Computed values

DFT-PBEsol predicts that Co1 Cu1 (11-20) in P-6m2, no. 187 (d_slab = 7.4 Å) has a net magnetization of 0.84 Bohr magnetons per atom.
DFT-PBE predicts that bcc Fe (110) in Im-3m, no. 229 (d_slab = 5.9 Å) has a net magnetization of 2.55 Bohr magnetons per atom.
DFT-HSE06 predicts that a sheet of As1 Cl1 Cu1 Sc1 in R3m, no. 160 (2 monolayers) has a net magnetization of 0.16 Bohr magnetons per atom.
DFT-PBEsol gives Co1 Fe2 Ni1 (110) in P4/mmm, no. 123 (d_slab = 4.1 Å) a net magnetization of 2.05 Bohr magnetons per atom.
DFT-PBEsol gives the (10-10) surface of RhCo2 in P-3m1 (4.5 Å film) a net magnetization of 1.49 Bohr magnetons per atom.
DFT-PBE gives Heusler VNi2Sn in Fm-3m, no. 225 a net magnetization of 0.16 Bohr magnetons per atom.
DFT-r2SCAN gives Co2 Ir1 Ni1 (110) in Pmmm, no. 47 (d_slab = 4.2 Å) (remark: not the ground state) a net magnetization of 1.48 Bohr magnetons per atom.
DFT-PBE gives a (111) film of Ce1 Sn3 (roughly 8 Å in thickness, outermost Ce sites occupied by Y) a net magnetization of 0.09 Bohr magnetons per atom.
PBE+D3(BJ) predicts that Bi1 Mn1 Sb1 Te4 in R3m, no. 160 has a net magnetization of 0.71 Bohr magnetons per atom.
AM05 predicts that Al1 Co1 Rh1 in P3m1, no. 156 has a net magnetization of 0.33 Bohr magnetons per atom.
rSCAN predicts that Ni in Fm-3m has a net magnetization of 0.71 Bohr magnetons per atom. As measured, it has a saturation moment per atom of 0.604 μB (extrapolated to 0 K).
DFT (LDA) gives Cr1 N2 Ti1 in P4/mmm, no. 123 a net magnetization of 0.58 Bohr magnetons per atom.
DFT-PBE gives F6 Hg1 Mn1 Rb2 in Fm-3m, no. 225 a net magnetization of 0.30 Bohr magnetons per atom.
DFT-PBEsol gives Fe2 Pd1 Pt1 (110) in Pmmm, no. 47 (d_slab = 4.3 Å) a net magnetization of 1.71 Bohr magnetons per atom.
DFT-PBE predicts that the (10-10) surface of CoAl in R-3m (6.2 Å film) has a net magnetization of 0.35 Bohr magnetons per atom.
rev-vdW-DF2 predicts that Cr1 Nb1 Se4 in Pmn2_1, no. 31 has a net magnetization of 0.40 Bohr magnetons per atom.